Calculated properties

We ran one-shot HSE06 on r2SCAN+rVV10 orbitals and geometries on an unsupported (100) thin film of β-phase (C2/m) Ga2O3 with a thickness of 6 cation layers (1 Sc on Ga sites per 35 Å² surface cell, in the second cation layer, 2×1 supercell, bare, hkl referred to 12.2 × 3.0 × 5.8 Å) (remark: not checked against measurements; the k-mesh can miss a band edge) and found that its ionisation energy (face near the dopants) is 8.01 eV, its ionisation energy (far face) is 8.18 eV, its electron affinity (face near the dopants) is 3.94 eV, its electron affinity (far face) is 4.11 eV and its calculated band gap (counting any surface states) is 4.07 eV.

When a single W adatom on Cu(110) with both in-plane lattice constants reduced by 1.5% is calculated with r2SCAN+rVV10 (remark: the adatom is metastable, as it's lower once it enters or rearranges the surface; the adatom is partly embedded, or the surface buckles under it), the distance to the nearest Cu atom (at its lowest site) is 2.43 Å, the height above the clean surface's outermost atom (at its lowest site) is 0.71 Å, the Bader charge (at its lowest site) is 0.41 e and the magnitude of its Hirshfeld spin moment (at its lowest site) is 2.05 μB.

When solid Sn(C5H8NS2)(tBu)2Cl (C5H8NS2 has SMILES S=C([S-])N1CCCC1) (crystalline molecular solid, P21/c, 8 formula units per primitive unit cell, crystallographic disorder removed in the model) is calculated with rev-vdW-DF2, the density is 1.562 g/cm³ and the lattice constant along the unique axis is 24.965 Å.

When the etch step (*NH)2(*O)SiF + HF(g) + HF(g) → (*NH)(*O)SiF2 + *NH2 + HF(g) (HF breaking the Si-N back bond, with a second HF as the proton's relay) on amorphous Si2N2O terminated with 1.7 NH2, 3.4 OH and 3.4 NH groups per nm² (before its 1.71 Å bond breaks, the reacting Si has bonded neighbors F at 1.59 Å, O at 1.64 Å and N at 1.69 and 1.71 Å, simulation cell area 1.18 nm²) is calculated with r2SCAN+rVV10 (remark: a proton is already shared or passed in the adsorbed state; one patch of a glass that a learned potential made; one site of one small amorphous model; the saddle covers only a later part of the step; the saddle covers only part of the step; the surface is metastable, as it has a lower form), the zero-point correction to the activation barrier (from the adsorbed state) is 0.07 eV.

When Ru(C2H5)Cl3* → RuCl3* + C2H5* on Al/Ru-terminated RuAl(110) is calculated with optB88-vdW//rev-vdW-DF2 (remark: the same calculation in rev-vdW-DF2 missed its lab check; further bonds break past the saddle), the activation barrier from the adsorbed reactant is 0.65 eV.

When a Zn atom (bonded to 4 O; 3.79 Å from the defect) at an O vacancy (charge 0; the missing O was bonded to 4 Zn; nearest metals Zn at 1.6 Å, Zn at 1.7 Å, Zn at 1.7 Å, Zn at 2.0 Å and Zn at 3.1 Å) in Ga-Zn-O in the amorphous phase (Ga:Zn at. ratio 1:5) is calculated with LAK on r2SCAN geometries (remark: such values missed their lab check; a learned potential made the glass; the sign means little, as η is near 1), the quadrupole coupling C_Q of ⁶⁷Zn is 19.5 MHz.

When an In atom (bonded to 5 O; to 6 O without the defect; 3.87 Å from the defect) at an O vacancy (charge +2; the missing O was bonded to 2 In and 2 Zn; nearest metals In at 2.1 Å, Zn at 2.4 Å, In at 2.5 Å, Zn at 2.7 Å and Zn at 2.9 Å) in amorphous 5:1:3 indium-gallium-zinc oxide is calculated with LAK on r2SCAN geometries (remark: such values missed their lab check, which had only other elements; a learned potential made the glass; includes a lasting rearrangement of the glass), the quadrupole coupling C_Q of ¹¹⁵In is 192 MHz.

We ran r2SCAN on an ordered alloy with Cl substituting for 1 of 8 N atoms in TiN in Fm-3m, No. 225 (neutral Ti8N7Cl cell of symmetry Fm-3m, in tension along [100], other stresses relaxed) and found that its strain energy (at 1% tensile strain) is 1.5 meV/atom, its strain energy (at 2.5% tensile strain) is 9.0 meV/atom, its strain energy (at 5% tensile strain) is 32.0 meV/atom, its strain energy (at 7.5% tensile strain) is 63.8 meV/atom, its strain energy (at 10% tensile strain) is 100.4 meV/atom and its strain energy (at 12.5% tensile strain) is 139.3 meV/atom.

When the 180° domain wall on (110) in polar orthorhombic (Pca21) HfO2 (tetragonal-pattern-preserving wall with aligned polar layers) is calculated with HSE06 on r2SCAN+rVV10 geometries (remark: not checked against measurements), the wall energy is 350.9 mJ/m² and the barrier for the whole wall to move one step (with oxygen crossing the cation plane) is 739.4 mJ/m².

We ran RPBE on a single Ir adatom on the Mg(0001) surface (remark: the same calculation in r2SCAN+rVV10 missed its lab check on barriers; the adatom is metastable, as it's lower once it enters or rearranges the surface) and found that its barrier for exchange with a surface atom is 0.118 eV.

We ran HISS on a defect pair of a H interstitial defect and Zn on the Ga site in beta-Ga2O3 in C2/m, No. 12 (Ga site surrounded by 4 O atoms averaging 1.84 Å away, m_tot(q = +1) = 1 μB, m_tot(q = 0) = 0 μB) (remark: such values missed their lab check) and found that its emission width at 0 K (electron capture at charge +1) is 0.61 eV.

We ran optB88-vdW//rev-vdW-DF2 on the reaction CCCH2O* → CCCHO* + H* on Ir(100) (remark: the same calculation in rev-vdW-DF2 missed its lab check) and found that its activation barrier from the adsorbed reactant is 0.88 eV.

We ran RPBE on r2SCAN+rVV10 geometries on the Al(111)/wz-Al0.86B0.14N(0001)/Al(111) heterostructure under short-circuit conditions (thickness 8 cation planes, cation-ordered alloy (zigzag chains of the less abundant cation), fcc-Al strained in plane to the ferroelectric, atomically sharp interfaces, monodomain) (remark: not checked against measurements; the electrode is strained by up to 5.2%; an electrode reconstructed) and found that its out-of-plane electric field in the film (negative if it opposes the polarization) is 0.2 MV/cm.

We ran HISS on Zn_Al point defect close to the interface of amorphous Al2O3 on amorphous In3GaZn2O8 (5-coordinated site (all O) in amorphous Al2O3, 5.2 Å away from interface 1) (remark: one site in one model; the same calculation in HSE06 missed its lab check) and found that its transition level above valence band of amorphous In3GaZn2O8 (0/-1) is 1.13 eV.

When the reaction Sr* + 2 F* + en(g) → Sr vacancy + SrF2(en)(g) (en = ethylenediamine) at a top Sr atom (originally bonded to 7 F) on SrF2(111) (in-plane supercell area: 1.29 nm2) is calculated with RPBE//r2SCAN+rVV10 (remark: not checked against measurements), the overall reaction energy per atom removed is 3.99 eV.

When an interstitial atom of B sitting inside the free-standing InSe monolayer is calculated with rev-vdW-DF2 (remark: the same atoms are lower as another defect; such values missed their lab check), the transition level above valence band (+1/0) is 1.15 eV, the transition level below conduction band (+1/0) is 0.32 eV, the transition level relative to the vacuum level (+1/0) is -5.01 eV, the transition level above valence band (0/-1) is 1.27 eV, the transition level below conduction band (0/-1) is 0.20 eV and the transition level relative to the vacuum level (0/-1) is -4.89 eV.

We ran binary-encounter-Bethe (BEB) theory on G0W0 levels//ωB97X-D3(BJ) on gaseous SiF2(NHtBu) (name: (tert-butylamido)difluorosilicon) (remark: not checked against measurements) and found that its electron-impact ionization rate coefficient (Maxwellian electrons, kT = 2 eV) is 3.2e-16 m³/s, its electron-impact ionization rate coefficient (Maxwellian electrons, kT = 3 eV) is 2.7e-15 m³/s, its electron-impact ionization rate coefficient (Maxwellian electrons, kT = 5 eV) is 1.9e-14 m³/s and its electron-impact ionization rate coefficient (Maxwellian electrons, kT = 10 eV) is 1.1e-13 m³/s.

When the reaction Si3H8(g) → Si2H5* + SiH3* (dissociative adsorption; Si2H5 goes to the Ge atom and SiH3 to the Sn atom) at neighbouring atoms of two dimers in one row (bare Ge and bare Sn) on otherwise hydrogen-covered germanium (001)-(2×1) surface (2.56 nm² simulation cell) is calculated with r2SCAN+rVV10 (remark: not checked against measurements), the adsorption energy before reaction (negative if bound) is -0.63 eV and the reaction energy (from the separated reactants to the product) is -1.99 eV.

When an O atom (bonded to 2 In and 1 Zn; 1.52 Å from the defect) at interstitial H (charge -1; as a hydroxyl; nearest metals Zn at 2.3 Å, Zn at 2.5 Å, In at 2.6 Å, In at 2.6 Å and In at 2.8 Å) in In-Zn-O in the amorphous phase (In:Zn at. ratio 1:2) is calculated with HSE06 on r2SCAN geometries (remark: such values missed their lab check; a learned potential made the glass; it may ionize in a larger cell; metals trap two of the electrons, and in HSE06 such forms are almost never as stable as charge +1; includes a lasting rearrangement of the glass), the quadrupole coupling C_Q of ¹⁷O is 3.30 MHz.

When the band of the Si-O stretch of OH bonded to Si (mixed with the motion of the slab's own bonds; the lower in wavenumber of 2 such; 4 modes per cell) at the reacting site before the step O-H* + Hf(NEtMe)4 → O-Hf(NEtMe)3* + HNEtMe on a-SiO2 surface at a coverage of 4.1 OH/nm² (slab model with a cell area of 1.5 nm²) is calculated with r2SCAN+rVV10 (remark: not checked against measurements; one small patch, and a learned potential made the glass), the infrared intensity (per cell, field normal to the surface) is 270 km/mol.

We ran HSE06 on a defect pair of an In monovacancy and Sn on the In site in zinc-blende InP (lowest formation energy configuration for each q) and found that its transition level above valence band (-1/-2) is 0.71 eV, its pressure coefficient of the transition level's height above the valence band (-1/-2) is -34 meV/GPa and its pressure coefficient of the transition level's depth below the conduction band (-1/-2) is 123 meV/GPa.

When Ti on Al's site next to Y on Al's site in wurtzite AlN in P63mc (charge 0, spin 1/2, about Cs symmetry, nucleus: Ti with 4 N at 1.96 to 2.05 Å, part of the defect and with the most spin) is calculated with PBEsol on HSE06 geometries (remark: transition-metal guests' couplings missed their lab check; much of the isotropic part may be the PAW potential's error; the orbital term is left out, and may be large), the isotropic ⁴⁷Ti hyperfine coupling a is 24.5 MHz.

We ran r2SCAN with HSE06 band edges on B on Al's site in InAl3P4 in P-43m (an ordered alloy) and found that its only stable charge is 0.00 e.

When an ordered monolayer of the phosphonic acid C11H23O3P (R-PO(OH)2 → RPO3H* + H*, R = undec-10-enyl, H* on a surface anion) on bare GaN(10-10) (2.43 molecules per nm², 2 per cell) is calculated with rev-vdW-DF2 (remark: protons moved, so the layer isn't quite the equation's product), the number of gauche bonds in the tails is 1 per cell, the mean number of bonds to the surface is 2 per molecule and the mean bond length from the molecule's O to the surface's Ga is 1.86 Å.

When Si–Ge bond cleavage in Si(OH)F2-GeH3 (a cluster model of SiGe) by F⁻ in aqueous solution (microsolvated by 3 extra waters, 1 mol/L etchant, associative route) is calculated with PBE0-D3(BJ)/SMD//B3LYP-D4 (remark: this method missed its lab check; the change with temperature is unreliable; ωB97M-V's barriers for Ge and SiGe are far above those from measured etch rates), the log10 of the Eyring rate per bond in s⁻¹ (80 °C, 1 mol/L of etchant) is 4.7.

We ran binary-encounter-Bethe (BEB) theory on Hartree-Fock orbitals with an ωB97M-V threshold on gaseous InFBr (name: bromofluoroindium) (remark: this method missed its lab check) and found that its peak total electron-impact ionization cross section is 8.43 Å².

When the gas-phase reaction SbH2Et → SbH3 + C2H4 is calculated with PBE0-D3(BJ), the magnitude of the transition state's imaginary frequency is 1005 cm-1, the C-H distance in the transition state (breaking bond) is 1.362 Å, the Sb-C distance in the transition state (breaking bond) is 2.902 Å and the Sb-H distance in the transition state (forming bond) is 1.957 Å.

When RuOF4 on Ru(0001) with 9.8 preadsorbed O atoms per nm² (periodic surface cell of 1.02 square nanometres) is calculated with r2SCAN+rVV10//rev-vdW-DF2 (remark: the same calculation in rev-vdW-DF2 missed its lab check on clean surfaces; the layer rearranges into a higher form than its reference, and a lower one may exist), the adsorption energy (negative if bound) is -2.63 eV and the change in adsorption energy from the clean surface (positive if weaker) is 2.78 eV.

When gaseous TeMePh (name: methyl(phenyl)tellurium) is calculated with PBE0-D3(BJ)//ωB97X-D3(BJ) (remark: not checked against measurements; the ion is at best metastable), the adiabatic electron affinity (the anion is in loosely held pieces) is -0.01 eV and the anion vertical detachment energy (the anion is in loosely held pieces) is 2.12 eV.

When the reaction Se-Se + HCl → Se-Cl + H-Se of one molecule with one Se-Se bond in amorphous GeSe2 (at one 2.4 Å bond picked for a low transition state, with the attacked Se bonded to 1 Ge and 1 Se, and the leaving Se to 1 Ge and 1 Se at an angle of 94° to the bond, before the molecule comes) is calculated with r2SCAN+rVV10 (remark: a learned potential made the glass), the Bader charge of the attacked Se is -0.17 e and the Bader charge of the leaving Se is -0.29 e.

When the band of the in-plane vibration of H bonded to three Mo (the lower in wavenumber of 2 such; one mode per cell) at the reacting site after the step N2H4 → NHNH2* + H* (N2H4 dissociates at a bond to H) on bare molybdenum (110) substrate (slab model with a cell area of 1.1 nm²) is calculated with r2SCAN+rVV10 (remark: not checked against measurements; the product may have lower forms), the infrared intensity (per cell, field normal to the surface) is 0.0 km/mol.

When the bilayer with HfS2 below and HfSSe above, AbC BaC stacking, HfSSe layered S-Hf-Se from the bottom (anion positions in capital letters, lowest plane first, strained to remove the lattice mismatch) is calculated with LDA (remark: not checked against measurements), the valence band maximum relative to the vacuum above is -5.752 eV and the conduction band minimum relative to the vacuum above is -5.487 eV.